Calculated properties

crystal, case, method, remark, d(C–O) in the adsorbate [Å], d(Mo–N) in the adsorbate [Å], d(N–O) in the adsorbate [Å]
MoCp(CO)2(NO) adsorbed on Mo(321) precovered with 10.8 H per nm², 1.67 nm² cell, rev-vdW-DF2, an adsorbed state may be short-lived, 1.40, 2.09, 1.44